{"formula": "hydroxylated α-cristobalite SiO2(101) (single silanols, 4.9 OH/nm²)", "case": "band of the C-C stretch of CH bonded to two C (mixed with the bend of CH bonded to two C; the 2nd highest in wavenumber of 4 such; one mode per cell) at the reacting site after the step O-H* + SiPh(OMe)3 → O-SiPh(OMe)2* + MeOH, A_cell = 1.6 nm²", "xc": "PBEsol", "remark": "not checked against measurements; the product may have lower forms; rough, from few k-points", "integrated IR absorption intensity per cell, summed over both in-plane polarisations [km/mol]": 0.1}
{"formula": "trigonal tantalum heminitride (Ta2N)", "sg": "P-3m1, no. 164", "case": "H randomly substituted for N, concentration 36% on the nitrogen sublattice, 12.1 per 100 sites overall, frozen ions, orientationally averaged", "xc": "LDA + Kubo-Greenwood on PBEsol geometries", "remark": "not checked against measurements; a cell changed shape, which a film might not allow", "residual electrical resistivity [uOhm cm]": 123, "specific residual resistivity of the defects ρ0/c [μΩ cm per % of sites]": 10}
{"formula": "gas-phase dissociation Si(CH2Ph)(OMe)3⁺ → Si(OMe)3 + CH2Ph⁺", "xc": "ωB97M-V//ωB97X-D3(BJ)", "remark": "not checked against measurements", "ΔE of dissociation at 0 K [eV]": 2.93}
{"formula": "hexagonal gallium mononitride", "case": "P–vacancy pair moving on the N sublattice, path: the lowest for long-range travel, charge +1", "xc": "r2SCAN", "remark": "a rival form or path lies close; a doubtful electronic state; not checked against measurements", "Em(ΔV/V0 = -1.5%, hydrostatic strain) [eV]": 4.418, "Em(ΔV/V0 = +1.5%, hydrostatic strain) [eV]": 4.318, "migration barrier Em (ε_biaxial = -2%, (001) plane) [eV]": 4.598, "migration barrier Em (ε_biaxial = +2%, (001) plane) [eV]": 4.111, "migration energy at -1% strain under uniaxial stress along [100], most favorable orientation [eV]": 4.344, "migration energy at +1% strain under uniaxial stress along [100], most favorable orientation [eV]": 4.289}
{"formula": "cubic cadmium monosulfide (CdS)", "sg": "F-43m, no. 216", "case": "slip by 1/6[11-2] on the (111) plane, glide set, on the plane adjacent to a pre-existing intrinsic stacking fault, as in twinning", "xc": "HSE06 on r2SCAN geometries", "remark": "not checked against measurements", "unstable SFE with respect to the perfect crystal, out-of-plane relaxation only [mJ/m²]": 587, "GSFE at full slip relative to the perfect crystal, out-of-plane relaxation only [mJ/m²]": -9.8}
{"formula": "sinoite (disilicon dinitride oxide)", "case": "Al incorporated on the Si sublattice, charge +1, spin 1, about C1 symmetry, nucleus: Si with 1 O at 1.60 Å and 3 N at 1.70 to 1.77 Å, 1.77 Å from the atom with the most spin, mean of 2 alike", "xc": "HSE06", "∫(ρ↑ − ρ↓) dV over the atom's Voronoi cell [electrons]": -0.005, "net s-electron spin within the atom's projector augmented-wave sphere [electrons]": -0.003, "integrated p spin density inside the atomic PAW sphere [electrons]": -0.009, "Nd↑ − Nd↓ in the atom's PAW sphere [electrons]": 0.002}
{"formula": "cubic InLi2Pt", "sg": "F-43m, no. 216", "xc": "RPBE", "a-axis length [Å]": 6.449}
{"formula": "SiF4* → SiF3* + F* on the Si-terminated Mo3Si(110) surface", "xc": "r2SCAN+rVV10//rev-vdW-DF2", "remark": "not checked against measurements", "ΔE of reaction with adsorbates at infinite separation [eV]": -0.26}
{"formula": "a 5-atom Al cluster on 4H-SiC(0001), with one H on each top Si atom", "case": "lowest heaped or upright form", "xc": "r2SCAN+rVV10", "shortest Al-Al internuclear distance in the cluster [Å]": 2.48, "shortest bond length to surface H [Å]": 2.60, "Hirshfeld-partitioned net spin moment on the supported cluster [μB]": 0.8, "adhesion energy from a single-point free-cluster reference at the supported geometry (positive if bound) [eV]": 0.58}
{"formula": "SiCl3 transfer from adsorbed cyclo[C(CH2CH3)(SiCl3)CHCHCHCH] to the Ru/Si-terminated (110) surface of CsCl-type RuSi to leave adsorbed EtCp", "xc": "rev-vdW-DF2", "remark": "a much lower path may exist", "length of the breaking C-Si bond in the transition state [Å]": 2.48, "modulus of the imaginary harmonic frequency of the transition structure on a rigid slab [1/cm]": 127, "Bader charge on the adsorbate in the transition state (net) [e]": -0.59, "ZPE correction to Ea,fwd [eV]": -0.11}
{"formula": "a-InGaZnO (In:Ga:Zn = 3:1:1)", "case": "O atom (bonded to 1 In, 1 Ga and 1 Zn; 3.06 Å from the defect) at an O vacancy (charge +2; the missing O was bonded to 2 In and 2 Zn; nearest metals Zn at 2.2 Å, Zn at 2.7 Å, In at 2.9 Å, Ga at 3.1 Å and Ga at 3.1 Å)", "xc": "r2SCAN", "remark": "not checked against measurements; a learned potential made the glass; without the cell's charged background, about 0.2 eV higher per unit of positive charge; with the core hole its sign may differ", "ΔEB(O 1s, initial state) with respect to the pristine-film O average [eV]": -0.04, "O 1s binding energy shift in the initial-state approximation, relative to the same atom without the defect [eV]": 0.15}
{"formula": "isolated neutral Ne–Sr diatomic system", "case": "lowest-energy state found, zero impact parameter, as a function of c.m. collision energy", "xc": "scalar-relativistic LDA", "remark": "not checked against measurements", "minimum interatomic separation R_min in a collision at 1000 eV [Å]": 0.460, "minimum interatomic separation R_min in a collision at 3000 eV [Å]": 0.3006}
{"formula": "TaN", "sg": "Fm-3m", "case": "in shear on (001) along [110], other stresses relaxed", "xc": "r2SCAN", "remark": "in r2SCAN the structure is unstable, or nearly so, even before it's strained", "Ta-N bond length (most elongated bond of this type) under a shear strain of 43.8% [Å]": 2.523}
{"formula": "otherwise chlorine-terminated Si(001) 2x1 surface", "case": "reaction C2H4(g) → C2H4* (addition to dangling bonds; one C atom bonds to each site) at the two atoms of one dimer (bare Ge and bare Ge), lateral cell area of 2.36 nm²", "xc": "transition-state theory on ωB97M-V//r2SCAN+rVV10", "remark": "r2SCAN+rVV10 missed its lab check on barriers", "log10 of the surface reaction rate constant in s⁻¹, starting from the adsorbed state, at 800 °C": 10.1, "log10 of the surface reaction rate constant in s⁻¹, starting from the adsorbed state, at 1000 °C": 10.4}
{"formula": "NaTl-type LiZn", "sg": "Fd-3m, no. 227", "xc": "r2SCAN + SOC", "remark": "not checked against measurements", "Sharvin conductance per unit area through the (001) plane [×10¹⁵ S/m²]": 0.892, "Sharvin conductance per unit area through the (110) plane [×10¹⁵ S/m²]": 0.867, "Sharvin conductance per unit area through the (111) plane [×10¹⁵ S/m²]": 0.894, "⟨G/A⟩ in the ballistic limit, averaged over all plane normals [×10¹⁵ S/m²]": 0.884}
{"formula": "AlHCl on Cu(111)", "xc": "rev-vdW-DF2", "remark": "this method missed its lab check", "ΔEf vs. Al(s) and HCl(g) [eV]": -1.70}
{"formula": "one Mn atom on free-standing monolayer 1H-WSe2 with two neighbouring Se vacancies in the upper face", "xc": "rev-vdW-DF2 on r2SCAN+rVV10 geometries", "remark": "the same calculation in r2SCAN+rVV10 missed its lab check", "binding strength at the deepest site, measured from the isolated atom (positive if bound) [eV]": 3.36, "transition-state energy for penetration relative to the free atom [eV]": -0.43, "relative energy of the deepest site (zero: adatom on pristine sheet) [eV]": -3.00, "energy at the top of the pass-through path measured from the adatom state on the pristine monolayer [eV]": -0.07}
{"formula": "amorphous carbon-doped silicon oxide (SiCOH) with a methyl/Si molar ratio of unity (represented by Si22C22O33H66)", "case": "reaction Si-O + H2 → Si-H + H-O of one molecule with one Si-O bond, one bond chosen for a low TS, 1.63 Å long, coordination 3 O + 1 C at the attacked Si and 2 Si at the leaving O, angle at that O 132°", "xc": "r2SCAN on r2SCAN+rVV10 geometries", "remark": "barely checked against measurements; the glass is a bond-switching model; probably about 0.2 eV too low, to judge by coupled cluster on molecules", "relative TS energy ΔETS (w.r.t. the gas-phase reactant and guest-free glass) [eV]": 2.53, "Ea (from the molecule's lowest state next to the bond) [eV]": 2.56}
{"formula": "cluster of 2 Co atoms on the clean β-Si3N4(0001) surface", "case": "most stable configuration found, no reaction with the surface", "xc": "HSE06+D3(BJ)//r2SCAN+rVV10", "remark": "the same calculation in r2SCAN+rVV10 missed its lab check; the surface is metastable, as it has a lower form", "energy gain per atom on clustering of isolated adatoms (positive if clustering is favorable) [eV]": -0.28, "reaction energy for cluster(N) → cluster(N−1) + isolated adatom, all adsorbed [eV]": -0.55, "E_bind per atom, free-atom reference (positive = stable) [eV]": 3.73}
{"formula": "Hf0.5Zr0.5O2 + 6.25 at.% Gd (cation basis), orthorhombic Pbca, antipolar, with 1.56% of O sites empty to balance the dopant charge", "case": "in-plane cell vectors of the polar phase's (111) plane scaled by -2% biaxial strain, own orientation of lowest energy, one special quasi-random Hf15Zr15Gd2O63 cell", "xc": "HSE06 on r2SCAN+rVV10 geometries", "remark": "not checked against measurements", "relative energy with respect to the ferroelectric Pca2_1 film [meV per formula unit]": -5.1}
{"formula": "polar orthorhombic (Pca21) ZrO2 with Ga on 6.25% of the cation sites and F on 3.12% of the anion sites", "case": "stress-free, one quasi-random Zr30Ga2O62F2 cell, uniform polarization reversal with oxygen crossing the cation planes, through Pbcm", "xc": "LDA", "remark": "the same calculation in r2SCAN+rVV10 missed its lab check; real films switch at far lower fields", "intrinsic Ec from the steepest slope of the path (forward) [MV/cm]": 12.6, "homogeneous-switching coercive field from the path's steepest slope, backward [MV/cm]": 12.5}
{"formula": "Ag_2 on bare Ge(100)-p(2×2) featuring buckled surface dimers, no passivation", "case": "most stable configuration found, no reaction with the surface", "xc": "PBEsol", "remark": "the same calculation in r2SCAN+rVV10 missed its lab check", "formation energy per atom relative to the bulk metal [eV]": 0.61, "E_bind per atom, free-atom reference (positive = stable) [eV]": 2.48}
{"formula": "a-Al2O3/a-InGaZnO4 interface with a nearby oxygen vacancy", "case": "1.4 Å into the amorphous Al2O3 from interface 2, total charge +2, reaction: H in the O vacancy + H on a nearby anion → the vacancy + H2", "xc": "HSE06 + transition-state theory with a kT/h prefactor", "remark": "one path at one site in one model; the start differs between HSE06 and r2SCAN; not checked against measurements", "log10(kf/s⁻¹) with zero-point energy correction at 125 °C": -3.7, "log10(kf/s⁻¹) with zero-point energy correction at 400 °C": 3.3}
{"formula": "Cl_O defect in a-In-Ga-O (In/Ga = 1/2)", "case": "average over sites, Fermi energy at the conduction band bottom, with respect to ½Cl2 and ½O2", "xc": "HSE06", "remark": "a learned potential made the glass; not checked against measurements", "defect formation energy E^f[X^q] for q = +1 [eV]": 2.17}